- monoclinic Cs2Tl2CaCl6 (space group C2/m, No. 12): r2SCAN+rVV10 shifted to the HSE06 gap refractive index at long wavelengths 1.75, electronic permittivity 3.07, refractive index at 589 nm 1.79, birefringence at long wavelengths 0.032, birefringence at 589 nm 0.036, Abbe number 29
- monoclinic Na2BaAs4 (space group C2/c, No. 15): r2SCAN+rVV10 shifted to the HSE06 gap refractive index at long wavelengths 3.35, electronic permittivity 11.2, refractive index at 589 nm 3.66, birefringence at long wavelengths 0.947, birefringence at 589 nm 1.407, onset of direct absorption at 1 per μm 1.23 eV
- tetragonal SrMnAsF (space group P4/nmm, No. 129): r2SCAN shifted to the HSE06 gap refractive index at long wavelengths 2.62, electronic permittivity 6.85, refractive index at 589 nm 3.00, birefringence at long wavelengths 0.330, birefringence at 589 nm 0.544, onset of direct absorption at 1 per μm 1.88 eV
- rhombohedral NaAgPb2Cl6 (space group R3, No. 146): r2SCAN shifted to the HSE06 gap with spin–orbit coupling refractive index at long wavelengths 1.96, electronic permittivity 3.84, refractive index at 589 nm 2.03, birefringence at long wavelengths 0.043, birefringence at 589 nm 0.050, Abbe number 19
- Ag2TeS (space group P21): r2SCAN shifted to the HSE06 gap refractive index at long wavelengths 3.14, electronic permittivity 9.89, refractive index at 589 nm 3.94, birefringence at long wavelengths 0.292, birefringence at 589 nm 0.816, onset of direct absorption at 1 per μm 1.63 eV
- monoclinic Ag3VCl7 (space group Cm, No. 8): r2SCAN+U+rVV10 shifted to the HSE06 gap refractive index at long wavelengths 2.37, electronic permittivity 5.64, refractive index at 589 nm 1.84, birefringence at long wavelengths 0.154, birefringence at 589 nm 0.248, onset of direct absorption at 1 per μm 1.47 eV
- orthorhombic LaAgSe2 (space group P212121, No. 19): r2SCAN+rVV10 shifted to the HSE06 gap refractive index at long wavelengths 2.69, electronic permittivity 7.22, refractive index at 589 nm 2.97, birefringence at long wavelengths 0.119, birefringence at 589 nm 0.155, onset of direct absorption at 1 per μm 2.68 eV
- monoclinic ordered Na1.5Li0.5ZrO3 (space group C2/m, No. 12): r2SCAN shifted to the HSE06 gap refractive index at long wavelengths 1.83, electronic permittivity 3.36, refractive index at 589 nm 1.86, birefringence at long wavelengths 0.080, birefringence at 589 nm 0.086, Abbe number 41
- orthorhombic YAlGeO5 (space group Pbam, No. 55): r2SCAN shifted to the HSE06 gap refractive index at long wavelengths 1.85, electronic permittivity 3.43, refractive index at 589 nm 1.87, birefringence at long wavelengths 0.044, birefringence at 589 nm 0.047, Abbe number 57
- Tl2IBr (space group P4/mmm): r2SCAN shifted to the HSE06 gap with spin–orbit coupling refractive index at long wavelengths 2.37, electronic permittivity 5.64, refractive index at 589 nm 2.63, birefringence at long wavelengths 0.009, birefringence at 589 nm 0.025, onset of direct absorption at 1 per μm 2.33 eV; vs measured: Tl2IBr (phase not stated): refractive index = 2.567 (at 589 nm)
- tetragonal CsLi2SeBr (space group I4mm, No. 107): r2SCAN+rVV10 shifted to the HSE06 gap refractive index at long wavelengths 1.88, electronic permittivity 3.54, refractive index at 589 nm 1.94, birefringence at long wavelengths 0.006, birefringence at 589 nm 0.010, Abbe number 23
- LaCmO2Cl2 (space group P4mm): r2SCAN shifted to the HSE06 gap refractive index at long wavelengths 2.00, electronic permittivity 3.98, refractive index at 589 nm 2.03, birefringence at long wavelengths 0.033, birefringence at 589 nm 0.035, Abbe number 45
- rhombohedral strontium hafnium sulfide (SrHfS3) (space group R3c, No. 161): r2SCAN shifted to the HSE06 gap refractive index at long wavelengths 2.64, electronic permittivity 6.96, refractive index at 589 nm 2.98, birefringence at long wavelengths 0.011, birefringence at 589 nm 0.048, onset of direct absorption at 1 per μm 2.38 eV
- Na6CoBr8 (space group R-3m): r2SCAN+U+rVV10 shifted to the HSE06 gap refractive index at long wavelengths 1.71, electronic permittivity 2.93, refractive index at 589 nm 1.74, Abbe number 34, onset of direct absorption at 1 per μm 4.34 eV, calculated onset above band gap 0.34 eV
- rhombohedral Rb2Os3TaO12 (space group R-3m, No. 166): r2SCAN shifted to the HSE06 gap refractive index at long wavelengths 3.60, electronic permittivity 12.9, refractive index at 589 nm 2.46, birefringence at long wavelengths 1.298, birefringence at 589 nm 0.880, onset of direct absorption at 1 per μm 0.98 eV
- hexagonal CaSn2P2 (space group P63/mmc, No. 194): r2SCAN+rVV10 shifted to the HSE06 gap refractive index at long wavelengths 3.12, electronic permittivity 9.76, refractive index at 589 nm 3.82, birefringence at long wavelengths 0.266, birefringence at 589 nm 0.365, onset of direct absorption at 1 per μm 1.86 eV
- rhombohedral Ta2Ru3Ge2 (space group R3m, No. 160): r2SCAN shifted to the HSE06 gap refractive index at long wavelengths 4.62, electronic permittivity 21.3, refractive index at 589 nm 6.46, birefringence at long wavelengths 0.098, birefringence at 589 nm 0.347, onset of direct absorption at 1 per μm 1.80 eV
- trigonal PbYSbI2 (space group P3m1, No. 156): r2SCAN+rVV10 shifted to the HSE06 gap refractive index at long wavelengths 2.93, electronic permittivity 8.56, refractive index at 589 nm 3.44, birefringence at long wavelengths 0.059, birefringence at 589 nm 0.197, onset of direct absorption at 1 per μm 2.54 eV
- monoclinic Cs2Ce2SnSe6 (space group C2/m, No. 12): r2SCAN+rVV10 shifted to the HSE06 gap refractive index at long wavelengths 2.63, electronic permittivity 6.90, refractive index at 589 nm 2.63, birefringence at long wavelengths 0.497, birefringence at 589 nm 0.217, onset of direct absorption at 1 per μm 1.29 eV
- YBiO3 (space group Pnma): r2SCAN shifted to the HSE06 gap with spin–orbit coupling refractive index at long wavelengths 2.26, electronic permittivity 5.13, refractive index at 589 nm 2.36, birefringence at long wavelengths 0.089, birefringence at 589 nm 0.101, Abbe number 18
- monoclinic Ag2GeO2F2 (space group C2/m, No. 12): r2SCAN shifted to the HSE06 gap refractive index at long wavelengths 1.97, electronic permittivity 3.87, refractive index at 589 nm 2.03, birefringence at long wavelengths 0.045, birefringence at 589 nm 0.052, onset of direct absorption at 1 per μm 2.78 eV
- orthorhombic Na3Lu(CO3)3 (space group Ama2, No. 40): r2SCAN shifted to the HSE06 gap refractive index at long wavelengths 1.60, electronic permittivity 2.57, refractive index at 589 nm 1.62, birefringence at long wavelengths 0.064, birefringence at 589 nm 0.067, Abbe number 63
- NaEuAlH6 (space group F-43m): r2SCAN shifted to the HSE06 gap refractive index at long wavelengths 2.02, electronic permittivity 4.09, refractive index at 589 nm 2.20, onset of direct absorption at 1 per μm 2.31 eV, calculated onset above band gap 0.30 eV, onset of direct absorption at 10 per μm 2.89 eV
- Tl4Y3NpS8 (space group R-3m): r2SCAN+rVV10 shifted to the HSE06 gap refractive index at long wavelengths 2.57, electronic permittivity 6.60, refractive index at 589 nm 2.82, birefringence at long wavelengths 0.007, birefringence at 589 nm 0.160, onset of direct absorption at 1 per μm 2.26 eV